At the DFT-PBE level, NbP [I41md, No. 109] (remark: doubtful: it includes the strain energy of another functional's geometry) shows a formation energy of -0.99 eV/atom. At the DFT-PBEsol level, MgSiS3 [Cc] shows a shear modulus (Hill average) of 14.13 GPa, a Young's modulus (Hill average) of 36.05 GPa, a highest zone-centre vibration of the computed cell of 613.1 cm⁻¹, a Poisson's ratio (Hill average) of 0.275, a longitudinal speed of sound in a polycrystal of 4.525 km/s and a transverse speed of sound in a polycrystal of 2.519 km/s. At the GLLB-SC level, SrZn2N2 [P-3m1] shows an electron effective mass of 0.14 m_e. According to HSE03, a 2D form of AsSbSe2Te (two layers, turned 180°, Se over As) (remark: doubtful: the k-points may have missed a band edge, or a crossing of bands) has a calculated band gap of 0.71 eV. At the DFT-PBE level, CoPd [P-6m2, No. 187] (1 + 1 superlattice) shows a calculated band gap of 0.00 eV. In the lab, Pd0.5Co0.5 (alloy) shows a band gap of 0 eV (metallic, no gap). At the MACE-MPA-0 (machine-learned potential) level, BaSrCuO2Te [P4mm, No. 99] (1 + 1 superlattice) shows a bulk modulus of 59 GPa. According to DFT-PBEsol, GaAlAsP [R3m] (4 + 4 superlattice) has a calculated band gap of 0.97 eV. At the WC level, Li2SeO3 [Cc] shows a calculated band gap of 3.63 eV.